ScAuSn (space group P-6m2, No. 187)
functional: r2SCAN meta-GGA
DOS within ~0.2 eV of EF: 0.468 states/eV per atom
average Fermi velocity: 5.376 10⁵ m/s
energy relative to the P-62m phase: 6.99 meV atom⁻¹

Ti4MnCo (space group Cmmm, No. 65)
functional: r2SCAN meta-GGA
DOS within ~0.2 eV of EF: 1.137 states/eV per atom
Voigt–Reuss–Hill shear modulus: 65.82 GPa
modulus of elasticity (Hill average): 173.1 GPa
Voigt-Reuss-Hill Poisson ratio ν_VRH: 0.315
polycrystalline longitudinal sound velocity: 6.398 km/s
shear sound speed (polycrystalline): 3.324 km/s

CrMg3 (space group I4/mmm, No. 139)
functional: DFT (PBEsol)
DOS within ~0.2 eV of EF: 0.546 states/eV per atom
DOS spin polarization near EF: -7.69 %
highest spin moment of any atom: 3.855 μB

Ti2CrCoPt2Al2 (space group Pmmm, No. 47)
functional: r2SCAN meta-GGA
remark: doubtful
DOS within ~0.2 eV of EF: 0.328 states/eV per atom
DOS spin polarization near EF: 93.54 %
highest spin moment of any atom: 1.502 μB

Fe4Ir2GaSn (space group P-4m2, No. 115)
functional: WC
DOS within ~0.2 eV of EF: 0.606 states/eV per atom
DOS spin polarization near EF: -32.65 %
highest spin moment of any atom: 2.888 μB

VMo8 (space group I4/mmm, No. 139), (001) in-plane biaxial strain of +1.6%
functional: DFT-LDA
DOS within ~0.2 eV of EF: 0.570 states/eV per atom
E_strained − E_unstrained: 12.42 meV atom⁻¹
mean biaxial stress (tension positive): 8.180 GPa

La2Au3Al4Ge (space group P-4m2, No. 115)
functional: DFT-LDA
DOS within ~0.2 eV of EF: 0.396 states/eV per atom

Mg2CdSnSe4 (space group Pmm2)
functional: WC
DOS within ~0.2 eV of EF: 0.085 states/eV per atom

Ti3V2N4 (space group C2/m, No. 12), pressure: 16 GPa
functional: HSE06 hybrid DFT
DOS within ~0.2 eV of EF: 0.151 states/eV per atom

Ir8Ni (space group I4/mmm, No. 139), pressure: 5 GPa
functional: r2SCAN meta-GGA
DOS within ~0.2 eV of EF: 1.050 states/eV per atom

Pd2Pt6Zr (space group Imm2, No. 44)
functional: TASK
DOS within ~0.2 eV of EF: 0.818 states/eV per atom

NbIr2 (space group Cmcm, No. 63)
functional: MS1
DOS within ~0.2 eV of EF: 0.832 states/eV per atom